Calculated properties

crystal; system; functional; remark; result
thermal ALD of NiSi on Ni/Si-terminated NiSi(111) from Ni(dmap)2, then SiH3Cl; doses: 10 Pa for 2 s then 100 Pa for 10 s, with 5 s purges, dmap: 1-dimethylamino-2-propoxide; a mean-field microkinetic model on optB88-vdW//rev-vdW-DF2 (worse than guessing on published processes); "this model missed its lab check; the precursor already loosens a ligand as it lands; the model has no sink for the precursor's carbon, so any that stays limits growth; saturation is unsure, as dense layers rebuild the surface; no growth of NiSi, with solid SiO2 favoured; that may be false, as this functional puts deposition too far uphill; not yet steady"; "net growth per cycle of nickel at a deposition temperature of 300 °C 0.046 atoms/nm²; net growth per cycle of silicon at a deposition temperature of 300 °C 0.056 atoms/nm²"
thermal atomic layer deposition of Ni on Ni(111) from NiCl₂ and H₂, with NiCl₂ dosed first; doses: 10 Pa for 2 s then 100 Pa for 10 s, with 5 s purges; a mean-field microkinetic model on rev-vdW-DF2 (worse than guessing on published processes); "this model missed its lab check; growth may be false or begin too cold, as the functionals may put it too far downhill; unlimited, CVD-like growth from an endless supply of gas"; net growth per cycle of nickel at a deposition temperature of 400 °C 6.2 atoms/nm²
thermal AB-cycle ALD of NiSi₂ (A = NiCl₂, B = SiH₂I₂) on Si-terminated NiSi₂(111); doses: 10 Pa for 2 s then 100 Pa for 10 s, with 5 s purges; a mean-field microkinetic model on optB88-vdW//rev-vdW-DF2 (worse than guessing on published processes); "this model missed its lab check; growth may be false or begin too cold, as the functionals may put it too far downhill; growth from the precursor alone may be false; some by-products' volatility is assumed; saturation is unsure, as dense layers rebuild the surface; no growth of NiSi2; not yet steady"; "net growth per cycle of nickel at a deposition temperature of 100 °C 0.0059 atoms/nm²; net growth per cycle of silicon at a deposition temperature of 100 °C 0.00 atoms/nm²"
thermal atomic layer deposition of Ni₂Si on the Ni-terminated (100) surface of δ-Ni₂Si (lattice parameters b < a < c) by sequential exposure to Ni(PF₃)₄ and SiH₄; doses: 10 Pa for 2 s then 100 Pa for 10 s, with 5 s purges; a mean-field microkinetic model on optB88-vdW//rev-vdW-DF2 (worse than guessing on published processes); "this model missed its lab check; growth from the precursor alone may be false; saturation is unsure, as dense layers rebuild the surface; unlimited, CVD-like growth from an endless supply of gas, off the film's composition; not yet steady"; "net growth per cycle of nickel at a deposition temperature of 100 °C 1.4 atoms/nm²; net growth per cycle of silicon at a deposition temperature of 100 °C 2.9 atoms/nm²; net growth per cycle of nickel at a deposition temperature of 200 °C 0.80 atoms/nm²; net growth per cycle of silicon at a deposition temperature of 200 °C 1.6 atoms/nm²; net growth per cycle of nickel at a deposition temperature of 300 °C 0.72 atoms/nm²; net growth per cycle of silicon at a deposition temperature of 300 °C 1.4 atoms/nm²"